First-principles data

formula & system & theory & remark & result \\
\hline
amorphous SiO2 with 4.1 OH groups per square nanometer & reaction O-SiPh(OMe)2* + H2O → O-SiPh(OH)(OMe)* + MeOH (co-reactant's ligand exchange; following O-H* + SiPh(OMe)3 → O-SiPh(OMe)2* + MeOH; the grafted Si is bonded to one O of the surface), 1.45 nm² cell & transition-state theory on r2SCAN+rVV10 & this method missed its lab check on barriers; a higher saddle may lie on the way; one patch of a glass that a learned potential made & log10 of the number of barrier crossings per second per free site from the gas at 1 Torr, 100 °C -5.4; log10 of the number of barrier crossings per second per free site from the gas at 1 Torr, 200 °C -4.1; log10 of the number of barrier crossings per second per free site from the gas at 1 Torr, 300 °C -3.2; log10 of the number of barrier crossings per second per free site from the gas at 1 Torr, 400 °C -2.6; log10 of the surface reaction rate constant in s⁻¹, starting from the adsorbed state, at 100 °C -2.2; log10 of the surface reaction rate constant in s⁻¹, starting from the adsorbed state, at 200 °C 0.7 \\
Cl-covered Si(001)-2×1, with one Ge atom just under the site & reaction GeH4(g) + Cl* → H* + GeH3Cl(g) (exchange with a surface group; the two bonds swap partners) at a surface Si atom, 2.36 nm² cell & transition-state theory on HSE06-D3(BJ)//r2SCAN+rVV10 & not checked against measurements & log10 of the number of barrier crossings per second per free site from the gas at 1 Torr, 400 °C -8.2; log10 of the number of barrier crossings per second per free site from the gas at 1 Torr, 600 °C -5.5; log10 of the number of barrier crossings per second per free site from the gas at 1 Torr, 800 °C -3.9; log10 of the number of barrier crossings per second per free site from the gas at 1 Torr, 1000 °C -2.7 \\
Si(100)-(2×1), with one Cl on each dimer atom & etch step (*Ge)(*Si)(*SiCl)SiCl + HCl(g) → (*Si)(*SiCl)SiCl2 + *GeH (HCl breaking the Si-Ge back bond; Ge in place of one of the site's Si neighbours), 1.18 nm² cell & transition-state theory on rev-vdW-DF2//r2SCAN+rVV10 & r2SCAN+rVV10 missed its lab check on barriers & decadic logarithm of the barrier-crossing frequency per vacant site in s⁻¹ from the gas at 1 Torr and 25 °C -19.8; decadic logarithm of the barrier-crossing frequency per vacant site in s⁻¹ from the gas at 1 Torr and 250 °C -10.1; decadic logarithm of the barrier-crossing frequency per vacant site in s⁻¹ from the gas at 1 Torr and 600 °C -4.8; log10 k (k in s⁻¹, reaction from the adsorbed state, 25 °C) -13.5 \\
H-terminated Ge(111) (one H per surface Ge atom) & etch step (*Ge)3GeH + CF2(g) → (*Ge)2GeH-CF2-*Ge (CF2 inserting into the Ge-Ge back bond), 1.25 nm² cell & transition-state theory on r2SCAN+rVV10 & this method missed its lab check on barriers & decadic logarithm of the barrier-crossing frequency per vacant site in s⁻¹ from the gas at 1 Torr and 25 °C -8.7; decadic logarithm of the barrier-crossing frequency per vacant site in s⁻¹ from the gas at 1 Torr and 250 °C -4.4; decadic logarithm of the barrier-crossing frequency per vacant site in s⁻¹ from the gas at 1 Torr and 600 °C -2.0; log10 k (k in s⁻¹, reaction from the adsorbed state, 25 °C) -0.6 \\
F-terminated m-ZrO2(-111) (18.0 F nm⁻²) & ligand transfer F* + HI → I* + HF, which hands I to a top Zr atom (originally bonded to 5 F and 3 O), 1.33 nm² cell & transition-state theory on r2SCAN+rVV10 & this method missed its lab check on barriers; a lower path may exist; the starting site has a lower form; the surface is metastable, as it has a lower form & common logarithm of the reaction frequency per free site in s⁻¹ at 150 °C, gas supplied at 1 Torr -5.3; common logarithm of the reaction frequency per free site in s⁻¹ at 250 °C, gas supplied at 1 Torr -3.8; common logarithm of the reaction frequency per free site in s⁻¹ at 350 °C, gas supplied at 1 Torr -2.7; log10 of the surface reaction rate constant in s⁻¹ at 150 °C, from the adsorbed state 0.5; log10 of the surface reaction rate constant in s⁻¹ at 250 °C, from the adsorbed state 2.7; log10 of the surface reaction rate constant in s⁻¹ at 350 °C, from the adsorbed state 4.3 \\
hydroxylated β-Ga2O3(010), with 5.8 terminal OH and 5.8 bridging OH per nm² & reaction O-GaEt2* + H2O → O-GaEt(OH)* + C2H6 (co-reactant's ligand exchange; following O-H* + GaEt3 → O-GaEt2* + C2H6; the grafted Ga is bonded to one O and one OH of the surface), 1.37 nm² cell & transition-state theory on RPBE//r2SCAN+rVV10 & r2SCAN+rVV10 missed its lab check on barriers; a higher saddle may lie on the way; a lower path may exist; the barrier may be largely the molecule's release from another site & log10 of the number of barrier crossings per second per free site from the gas at 1 Torr, 100 °C -9.6; log10 of the number of barrier crossings per second per free site from the gas at 1 Torr, 200 °C -7.2; log10 of the number of barrier crossings per second per free site from the gas at 1 Torr, 300 °C -5.6; log10 of the number of barrier crossings per second per free site from the gas at 1 Torr, 400 °C -4.5 \\
β-Si3N4(10-10) with 4.5 NH2 and 4.5 NH per nm² & reaction NH2* + H2S → SH* + NH3 (surface group's replacement), 1.32 nm² cell & transition-state theory on rev-vdW-DF2//r2SCAN+rVV10 & not checked against measurements & log10 of the number of barrier crossings per second per free site from the gas at 1 Torr, 100 °C -6.6; log10 of the number of barrier crossings per second per free site from the gas at 1 Torr, 200 °C -4.9; log10 of the number of barrier crossings per second per free site from the gas at 1 Torr, 300 °C -3.8; log10 of the number of barrier crossings per second per free site from the gas at 1 Torr, 400 °C -3.0; log₁₀ of the first-order rate constant for crossing the barrier from an intermediate, in s⁻¹, at 100 °C -1.1; log₁₀ of the first-order rate constant for crossing the barrier from an intermediate, in s⁻¹, at 200 °C 1.7 \\
clean (-111)-oriented slab of monoclinic HfO2 & etch step CHF3(g) → CF2 (near the surface, with no covalent bond to it) + F (on 1 Hf) + H (on 1 O) (CHF3 breaking its C-F bond), 1.31 nm² cell & transition-state theory on ωB97M-V//r2SCAN+rVV10 & not checked against measurements; a lower path may exist & common logarithm of the reaction frequency per free site in s⁻¹ at 250 °C, gas supplied at 1 Torr -1.5; common logarithm of the reaction frequency per free site in s⁻¹ at 600 °C, gas supplied at 1 Torr 0.2; log10 of the surface reaction rate constant in s⁻¹ at 25 °C, from the adsorbed state -4.8; log10 of the surface reaction rate constant in s⁻¹ at 250 °C, from the adsorbed state 2.9; log10 of the surface reaction rate constant in s⁻¹ at 600 °C, from the adsorbed state 7.1 \\
α-MoO3 (010), clean surface & ligand transfer O* + SOCl2 → O-SOCl* + Cl*, which hands Cl to a top Mo atom (originally bonded to 6 O), 1.29 nm² cell & transition-state theory on ωB97M-V//r2SCAN+rVV10 & not checked against measurements; a lower path may exist; the slab may be too thin & common logarithm of the reaction frequency per free site in s⁻¹ at 150 °C, gas supplied at 1 Torr -23.2; common logarithm of the reaction frequency per free site in s⁻¹ at 250 °C, gas supplied at 1 Torr -18.7; common logarithm of the reaction frequency per free site in s⁻¹ at 350 °C, gas supplied at 1 Torr -15.6; log10 of the surface reaction rate constant in s⁻¹ at 150 °C, from the adsorbed state -14.7; log10 of the surface reaction rate constant in s⁻¹ at 250 °C, from the adsorbed state -9.7; log10 of the surface reaction rate constant in s⁻¹ at 350 °C, from the adsorbed state -6.3 \\
clean Si(001)-(2×1) with a single subsurface Sn dopant atom just under the site & reaction SiH4(g) → SiH3* + H* (dissociative adsorption) at the two atoms of one dimer (bare Si and bare Si), 2.36 nm² cell & transition-state theory on r2SCAN+rVV10 & this method missed its lab check on barriers & log10 of the number of barrier crossings per second per free site from the gas at 1 Torr, 400 °C 3.7; log10 of the number of barrier crossings per second per free site from the gas at 1 Torr, 600 °C 3.5; log10 of the number of barrier crossings per second per free site from the gas at 1 Torr, 800 °C 3.5; log10 of the number of barrier crossings per second per free site from the gas at 1 Torr, 1000 °C 3.5; log10 of the surface reaction rate constant in s⁻¹, starting from the adsorbed state, at 400 °C 10.5; log10 of the surface reaction rate constant in s⁻¹, starting from the adsorbed state, at 600 °C 10.8 \\
hydroxylated MgO(111) (bridging OH coverage 13.1 nm⁻²) & reaction O-Mg(C5H5)* + H2O → O-Mg(OH)* + CpH (co-reactant's ligand exchange; following O-H* + MgCp2 → O-Mg(C5H5)* + CpH; the grafted Mg is bonded to one O and two OH of the surface), 0.91 nm² cell & transition-state theory on r2SCAN+rVV10 & this method missed its lab check on barriers; a lower path may exist; the products lie above the transition state & log10 of the number of barrier crossings per second per free site from the gas at 1 Torr, 100 °C -0.2; log10 of the number of barrier crossings per second per free site from the gas at 1 Torr, 200 °C 0.3; log10 of the number of barrier crossings per second per free site from the gas at 1 Torr, 300 °C 0.7; log10 of the number of barrier crossings per second per free site from the gas at 1 Torr, 400 °C 1.0; log10 of the surface reaction rate constant in s⁻¹, starting from the adsorbed state, at 100 °C 0.9; log10 of the surface reaction rate constant in s⁻¹, starting from the adsorbed state, at 200 °C 3.6 \\